{"formula": "tetragonal rutile tin dioxide", "case": "substitutional Ca impurity at the Sn site, best-case growth conditions for incorporation, μ_Ca = -5.77 eV and μ_Sn = -3.41 eV with the elemental standard states as zero", "xc": "r²SCAN with HSE06 band edges", "remark": "the defect may not keep this charge in a larger cell; not checked against measurements", "formation energy with Fermi level at valence band top (charge +1) [eV]": 5.57}
{"formula": "zinc-blende InSb", "sg": "F-43m", "case": "Y on In's site, in the growth that favours it most, with chemical potentials relative to the elements of -2.82 eV for Y and -0.41 eV for In", "xc": "r²SCAN+rVV10 with HSE06 band edges", "remark": "an unsure finite-size correction; not checked against measurements", "formation energy with Fermi level at valence band top (charge 0) [eV]": 1.74, "formation energy with Fermi level in mid gap [eV]": 1.74}
{"formula": "YAG (Y3Al5O12)", "sg": "Ia-3d", "case": "Sb on Y's site, in the growth that favours it most, with chemical potentials relative to the elements of -0.47 eV for Sb and -6.94 eV for Y", "xc": "r²SCAN with HSE06 band edges", "remark": "not checked against measurements", "formation energy with Fermi level at valence band top (charge +2) [eV]": -3.43, "formation energy with Fermi level at valence band top (charge +1) [eV]": -1.07, "formation energy with Fermi level at valence band top (charge 0) [eV]": 1.35, "formation energy with Fermi level in mid gap [eV]": 1.35}
{"formula": "ferroelectric orthorhombic zirconia", "case": "substitutional Si impurity at the O site, 4a position, first shell 3 Zr + 1 O at mean distance 2.23 Å, under the most favourable growth conditions, chemical potentials vs the elements: Si -0.07 eV, O -4.64 eV", "xc": "r²SCAN with HSE06 band edges", "remark": "not checked against measurements", "formation energy with Fermi level at valence band top (charge -2) [eV]": 14.34}
{"formula": "wurtzite gallium nitride", "case": "substitutional Bi impurity at the Ga site, best-case growth conditions for incorporation, μ_Bi = 0 eV and μ_Ga = -0.27 eV with the elemental standard states as zero", "xc": "r²SCAN with HSE06 band edges", "remark": "not checked against measurements", "formation energy with Fermi level at valence band top (charge +2) [eV]": 1.59, "formation energy with Fermi level at valence band top (charge +1) [eV]": 2.82, "formation energy with Fermi level at valence band top (charge 0) [eV]": 4.78, "formation energy with Fermi level in mid gap [eV]": 4.43}
{"formula": "GeAsSe", "sg": "Pnna, orthorhombic", "case": "interstitial P, growth conditions chosen to minimise the dopant's formation energy, P chemical potential 0 eV referenced to the element", "xc": "r²SCAN+rVV10 with HSE06 band edges", "remark": "a lower state may be missing; the defect may not keep this charge in a larger cell; not checked against measurements", "formation energy with Fermi level at valence band top (charge -2) [eV]": 5.49}
{"formula": "B-tantalum pentoxide", "sg": "C2/c, monoclinic", "case": "substitutional Bi impurity at the Ta site, best-case growth conditions for incorporation, μ_Bi = -2.35 eV and μ_Ta = -8.07 eV with the elemental standard states as zero", "xc": "r²SCAN with HSE06 band edges", "remark": "not checked against measurements", "formation energy with Fermi level at valence band top (charge +2) [eV]": 2.10, "formation energy with Fermi level at valence band top (charge 0) [eV]": 2.79, "formation energy with Fermi level at valence band top (charge -1) [eV]": 5.27, "formation energy with Fermi level at valence band top (charge -2) [eV]": 7.46, "formation energy with Fermi level in mid gap [eV]": 2.72}
{"formula": "hafnon (hafnium silicate)", "case": "substitutional La impurity at the Si site, best-case growth conditions for incorporation, μ_La = -8.22 eV and μ_Si = -7.1 eV with the elemental standard states as zero", "xc": "r²SCAN with HSE06 band edges + a polaron self-interaction correction", "remark": "not converged with the cell's size; not checked against measurements", "formation energy with Fermi level at valence band top (charge 0) [eV]": 6.72}
{"formula": "bixbyite In2O3", "sg": "Ia-3", "case": "interstitial As, with the pure elements as reservoirs", "xc": "hybrid DFT (HSE06)", "remark": "a lower state may be missing; an unsure finite-size correction; not checked against measurements", "formation energy with Fermi level at valence band top (charge +5) [eV]": -4.99}
{"formula": "YAl₃N₄", "sg": "Cm, monoclinic", "case": "substitutional Cr impurity at the Y site, ordered phase of the alloy, optimal growth conditions for incorporation, chemical potentials of 0 eV (Cr) and -2.17 eV (Y) relative to their elemental references", "xc": "r²SCAN with HSE06 band edges", "remark": "the host itself is unstable; the chemical potentials are unsure; not checked against measurements", "formation energy with Fermi level at valence band top (charge +2) [eV]": -4.32, "formation energy with Fermi level at valence band top (charge +1) [eV]": -3.29, "formation energy with Fermi level at valence band top (charge 0) [eV]": -0.74, "formation energy with Fermi level at valence band top (charge -1) [eV]": 2.67, "formation energy with Fermi level at valence band top (charge -2) [eV]": 7.02, "formation energy with Fermi level in mid gap [eV]": -1.44}
{"formula": "α-SnO", "sg": "P4/nmm", "case": "interstitial Ag, in the growth that favours it most, with chemical potentials relative to the elements of 0 eV for Ag", "xc": "r²SCAN+rVV10 with HSE06 band edges", "remark": "an unsure finite-size correction; a lower state may be missing; not checked against measurements", "formation energy with Fermi level at valence band top (charge +1) [eV]": 2.10, "formation energy with Fermi level in mid gap [eV]": 2.23}
{"formula": "orthorhombic perovskite lead zirconate", "sg": "Pbam, orthorhombic", "case": "substitutional Ba impurity at the Pb site, Wyckoff site 4h, coordinated by 8 O at an average distance of 2.73 Å, under the growth conditions most favorable for the defect, Δμ_Ba = -5.63 eV and Δμ_Pb = -1.39 eV relative to the elements", "xc": "r²SCAN with HSE06 band edges", "remark": "not checked against measurements", "formation energy with Fermi level at valence band top (charge 0) [eV]": -0.06, "formation energy with Fermi level in mid gap [eV]": -0.06}
{"formula": "cubic scandium oxide", "sg": "Ia-3, cubic", "case": "interstitial As, Δμi = 0 for all elements, relative to the elemental phases", "xc": "hybrid DFT (HSE06)", "remark": "a lower state may be missing; the guest may have taken a host atom's site; not checked against measurements", "formation energy with Fermi level at valence band top (charge -3) [eV]": 18.48}
{"formula": "3C-silicon carbide", "case": "interstitial Mo, growth conditions chosen to minimise the dopant's formation energy, Mo chemical potential -0.3 eV referenced to the element", "xc": "r²SCAN with HSE06 band edges", "remark": "a lower state may be missing; not checked against measurements", "formation energy with Fermi level at valence band top (charge +2) [eV]": 7.06, "formation energy with Fermi level at valence band top (charge +1) [eV]": 8.09, "formation energy with Fermi level at valence band top (charge 0) [eV]": 9.80, "formation energy with Fermi level in mid gap [eV]": 9.20}
{"formula": "diamond-cubic Ge", "sg": "Fd-3m", "case": "P on Ge's site, in the growth that favours it most, with chemical potentials relative to the elements of -0.05 eV for P and 0 eV for Ge", "xc": "r²SCAN with HSE06 band edges + a hydrogenic model with r²SCAN's band mass", "remark": "an unsure finite-size correction; not converged with the cell's size; not checked against measurements", "formation energy with Fermi level at valence band top (charge 0) [eV]": 0.90}
{"formula": "B-niobium pentoxide", "sg": "C2/c, monoclinic", "case": "substitutional Ge impurity at the Nb site, best-case growth conditions for incorporation, μ_Ge = -3.25 eV and μ_Nb = -7.36 eV with the elemental standard states as zero", "xc": "r²SCAN with HSE06 band edges", "remark": "not checked against measurements", "formation energy with Fermi level at valence band top (charge +1) [eV]": 1.75, "formation energy with Fermi level at valence band top (charge 0) [eV]": 2.38, "formation energy with Fermi level at valence band top (charge -1) [eV]": 3.53, "formation energy with Fermi level in mid gap [eV]": 1.50}
{"formula": "disilicon dinitride oxide", "sg": "Cmc2₁, orthorhombic", "case": "substitutional Bi impurity at the Si site, best-case growth conditions for incorporation, μ_Bi = 0 eV and μ_Si = -1.69 eV with the elemental standard states as zero", "xc": "r²SCAN with HSE06 band edges", "remark": "not converged with the cell's size; an unsure finite-size correction; not checked against measurements", "formation energy with Fermi level at valence band top (charge -3) [eV]": 20.62, "formation energy with Fermi level at valence band top (charge -4) [eV]": 26.32, "formation energy with Fermi level at valence band top (charge -5) [eV]": 33.33}
{"formula": "β-gallium oxide", "sg": "C2/m, monoclinic", "case": "substitutional Se impurity at the O site, at the 4i position with 3 Ga nearest neighbours, average bond length 1.91 Å, under the growth conditions giving the lowest formation energy, Δμ(Se) = 0 eV, Δμ(O) = -2.31 eV vs. the elemental references", "xc": "r²SCAN with HSE06 band edges", "remark": "not checked against measurements", "formation energy with Fermi level at valence band top (charge +2) [eV]": -1.14, "formation energy with Fermi level at valence band top (charge +1) [eV]": 0.57, "formation energy with Fermi level at valence band top (charge 0) [eV]": 2.12, "formation energy with Fermi level in mid gap [eV]": 2.12}
{"formula": "boron nitride", "sg": "F-43m, cubic", "case": "substitutional Hf impurity at the B site, best-case growth conditions for incorporation, μ_Hf = -2.24 eV and μ_B = -1.04 eV with the elemental standard states as zero", "xc": "r²SCAN with HSE06 band edges", "remark": "not converged with the cell's size; not checked against measurements", "formation energy with Fermi level at valence band top (charge +1) [eV]": 6.44, "formation energy with Fermi level in mid gap [eV]": 9.34}
{"formula": "ferroelectric LiTaO3", "sg": "R3c", "case": "La on Ta's site, in the growth that favours it most, with chemical potentials relative to the elements of -8.2 eV for La and -8.51 eV for Ta", "xc": "r²SCAN with HSE06 band edges", "remark": "not converged with the cell's size; an unsure finite-size correction; not checked against measurements", "formation energy with Fermi level at valence band top (charge +4) [eV]": 0.23}
{"formula": "α-arsenic triselenide", "case": "substitutional Ge impurity at the Se site, Wyckoff 4e, CN = 2 (As), ⟨d⟩ = 2.43 Å, best-case growth for incorporation, μ − μ(element) = -0.44 eV for Ge and -0.23 eV for Se", "xc": "r²SCAN+rVV10 with HSE06 band edges", "remark": "not checked against measurements", "formation energy with Fermi level at valence band top (charge +2) [eV]": 0.85, "formation energy with Fermi level at valence band top (charge +1) [eV]": 1.54, "formation energy with Fermi level at valence band top (charge 0) [eV]": 1.86, "formation energy with Fermi level at valence band top (charge -1) [eV]": 3.00, "formation energy with Fermi level at valence band top (charge -2) [eV]": 4.40, "formation energy with Fermi level in mid gap [eV]": 1.86}
{"formula": "diamond cubic silicon", "sg": "Fd-3m, cubic", "case": "Zr at a substitutional site, Δμi = 0 for all elements, relative to the elemental phases", "xc": "hybrid DFT (HSE06)", "remark": "not converged with the cell's size; a hybrid suits this metal reservoir poorly; not checked against measurements", "formation energy with Fermi level at valence band top (charge +1) [eV]": 1.98}
{"formula": "B1 magnesium oxide", "case": "substitutional Re impurity at the Mg site, Δμi = 0 for all elements, relative to the elemental phases", "xc": "hybrid DFT (HSE06)", "remark": "a hybrid suits this metal reservoir poorly; not checked against measurements", "formation energy with Fermi level at valence band top (charge 0) [eV]": 7.26, "formation energy with Fermi level at valence band top (charge -1) [eV]": 12.78}
{"formula": "baddeleyite-type hafnium oxide", "case": "substitutional Gd impurity at the Hf site, best-case growth conditions for incorporation, μ_Gd = -7.92 eV and μ_Hf = -9.21 eV with the elemental standard states as zero", "xc": "r²SCAN with HSE06 band edges + a polaron self-interaction correction", "remark": "the guest's 4f shell is frozen; not checked against measurements", "formation energy with Fermi level at valence band top (charge 0) [eV]": 2.14}